With PBEsol, we obtain for the (0001) surface of Te in P3121 (6.0 Å film) a valence band maximum below the vacuum level of 5.41 eV. Experimentally, Te (P3121) has an ionisation energy of 4.9 eV (sum of gap and electron affinity).

With PBEsol, we obtain for tetragonal strontium titanium oxide(100) surface (5.5 Å slab) a surface energy per unit area of 0.99 J m-2.

Calculations on the (11-20) surface of indium sulphide (In2S3) in #148 (12.9 Å slab) with PBE+D3 yield a valence band maximum below the vacuum level of 6.37 eV.

With r2SCAN, we obtain for FeMnV2(110) surface in #123 (6.0 Å slab) (remark: doubtful) a surface energy per unit area of 2.34 J m-2.

Calculations on In6NP5 in #3 with B3LYP yield a computed widest gap in the density of states around EF of 1.005 eV and a computed E_LUMO − E_HOMO of 1.005 eV.

Calculations on a Ge_N center in wurtzite aluminium nitride (+2.4% biaxial strain in the (0001) plane, 1/24 doping) with PBEsol yield a computed widest gap in the density of states around EF of 1.774 eV and a computed E_LUMO − E_HOMO of 0.239 eV. When undoped AlN (wurtzite, P63mc) is measured, the band gap is 6.2 eV (300 K, direct).

With HSE06, we obtain for Cd2ZnMg3Te6 in #157 (remark: doubtful: it includes the strain energy of another functional's geometry) an enthalpy of mixing ΔH_mix from the P3m1 end members MgZnTe2 and MgCdTe2 of -2.731 meV/atom.

With LDA (VWN), we obtain for CdSnS2 in R3m a computed min. direct gap of 0.663 eV.

With PBEsol, we obtain for the (010) surface of aluminum orthotantalate (AlTaO4) in #60 (11.3 Å slab) a surface energy per unit area of 1.35 J m-2.

Calculations on a Ta_Nb center in V3NbO8 in #12 (1 in every 4 substituted) with HSEsol yield a net spin magnetisation per cell of 16 Bohr magnetons and a largest atomic spin magnetic moment of 1.177 Bohr magnetons.

Calculations on Cd2Zn2Se3S in Fmm2 with GLLB-SC yield an average electron effective mass of 0.12 mₑ.

Calculations on a (110)-oriented film of Mo2W (roughly 9 Å in thickness, outermost Mo sites occupied by Nb) with PBEsol yield a mean nearest-neighbour (NN) spacing of 2.673 Å, a height difference Δz between the highest and lowest atoms of 6.742 Å and a substituent–host nearest-neighbor distance in the film of 2.711 Å.

Calculations on a two-dimensional (2D) nanosheet of InSbSe3 in #160 (2-layer slab) with rVV10 (remark: doubtful) yield a valence band maximum below the vacuum level of 5.95 eV.

With r2SCAN, we obtain for a neutral H_i center in LiSb in #123 (Li-rich environment, 32 atoms per supercell) (remark: doubtful) an energy of formation of 0.86 eV.

With HSE06, we obtain for a neutral Vac_Ta center (site 2 of 2) in Ta2AgLiO6 in #146 (40-atom supercell) a computed widest gap in the density of states around EF of 2.257 eV, a computed E_LUMO − E_HOMO of 0.000 eV, a net spin magnetisation per cell of 1 Bohr magnetons and a largest atomic spin magnetic moment of 0.580 Bohr magnetons.

Calculations on a neutral Vac_N center (site 7 of 7) in In3Sc4N7 in #8 (42-atom supercell) with PBEsol (remark: doubtful: the moment doesn't fit the electron count, so bands are partly filled on this k-mesh) yield a computed widest gap in the density of states around EF of 0.535 eV and a computed E_LUMO − E_HOMO of 0.000 eV.